When SnAg2SbS4 in P2/m is calculated with rMS-RPBEl (remark: doubtful: it includes the strain energy of another functional's geometry), the E_f is -0.1 eV/atom.